At the rev-vdW-DF2 level, Sc(cyclo[C(CH2)CHCHCHCH]) adsorbed on Al/Sc-terminated Al3Sc(111) shows a closest Sc(ads)–Al(surf) contact of 2.76 angstrom, a shortest bond from adsorbate Sc to surface Sc of 3.71 angstrom, a closest C(ads)–Al(surf) contact of 2.22 angstrom, a closest C(ads)–Sc(surf) contact of 2.48 angstrom, a closest H(ads)–Sc(surf) contact of 2.29 angstrom and a longest scandium-carbon bond length in the adsorbate of 2.53 angstrom.